Computed values

At the DFT-HSE06 level, Hg replacing Si (HgSi) in zinc-blende Si0.5Ge0.5 (an ordered alloy, charge 0, spin 1, about C3v symmetry, nucleus: Ge with 3 Si at 2.37 Å and 1 Hg at 2.49 Å, 4.23 Å from the atom with the most spin) (remark: the ground state is unsure; the isotropic part lacks core polarization) shows a ⁷³Ge A-tensor principal component with the smallest absolute value of 6.01 MHz, a principal HFCC A(⁷³Ge), intermediate in magnitude of 6.01 MHz and a germanium-73 hyperfine interaction along the principal axis of strongest coupling of 7.48 MHz.
At the DFT-HSE06 level, Pt at a substitutional site (PtGe) in germanium (at the measured lattice, charge +1, spin 1/2, about C3v symmetry, nucleus: Ge with 4 Ge at 2.44 to 2.46 Å, 4.05 Å from the atom with the most spin, mean of 3 alike) (remark: sensitive to the k-mesh; rough, as it's sensitive to the k-mesh; the isotropic part lacks core polarization) shows a ⁷³Ge A-tensor principal component with the smallest absolute value of -17.6 MHz, a principal HFCC A(⁷³Ge), intermediate in magnitude of -18.1 MHz and a germanium-73 hyperfine interaction along the principal axis of strongest coupling of -23.8 MHz.